{"compound": "InBaSb", "space_group": "Pnma", "method": "HSE06 hybrid DFT", "calculated gap between filled and empty levels [eV]": 0.000}
{"compound": "In10Al2Fe9", "space_group": "C2", "method": "HSE06 hybrid DFT", "remark": "doubtful: it includes the strain energy of another functional's geometry", "energy of mixing from Fe3Al4 and Fe3In4 in the C2/m structure [meV/atom]": 20.06}